[r²SCAN] La₈AgIn₂ (Immm): occupation n_5d per La atom = 2.3, band center ε_5d − EF of occupied La states = -1.14 eV, occupation n_4f per La atom = 0.1, band center ε_4f − EF of occupied La states = -0.79 eV, occupation n_4d per Ag atom = 9.7, band center ε_4d − EF of occupied Ag states = -5.16 eV
[r²SCAN] Cs2W3O9(TeO3) (P63): occupation n_5p per Cs atom = 6.0, VBM-referenced center of mass of the occupied Cs 5p partial DOS = -6.03 eV, occupation n_5d per W atom = 3.1, VBM-referenced center of mass of the occupied W 5d partial DOS = -4.18 eV, occupation n_5s per Te atom = 1.3, VBM-referenced center of mass of the occupied Te 5s partial DOS = -7.37 eV
[r²SCAN] ScRhAu (P6₃/mmc): occupation n_3d per Sc atom = 1.8, band center ε_3d − EF of occupied Sc states = -2.83 eV, occupation n_4d per Rh atom = 8.6, band center ε_4d − EF of occupied Rh states = -2.23 eV, occupation n_5d per Au atom = 9.6, band center ε_5d − EF of occupied Au states = -5.17 eV
[r²SCAN] Au₆Ga₂Al (C2/m): occupation n_3p per Al atom = 2.4, band center ε_3p − EF of occupied Al states = -4.55 eV
[r²SCAN] Mg₃RhAg₂In₃ (P6̄2m): occupation n_5p per In atom = 2.7, band center ε_5p − EF of occupied In states = -3.08 eV
[r²SCAN] SrRuPdGe₂ (I4̄m2): occupation n_4d per Ru atom = 7.6, band center ε_4d − EF of occupied Ru states = -2.36 eV, occupation n_4d per Pd atom = 9.3, band center ε_4d − EF of occupied Pd states = -4.05 eV, occupation n_4s per Ge atom = 1.5, band center ε_4s − EF of occupied Ge states = -9.05 eV
[r²SCAN] LiSrAs (Pnma): occupation n_4s per As atom = 1.7, VBM-referenced center of mass of the occupied As 4s partial DOS = -9.60 eV, occupation n_4p per As atom = 4.9, VBM-referenced center of mass of the occupied As 4p partial DOS = -1.55 eV
[r2SCAN+rVV10] La₅IrS₄ (I4/m): occupation n_3p per S atom = 4.5, band center ε_3p − EF of occupied S states = -4.33 eV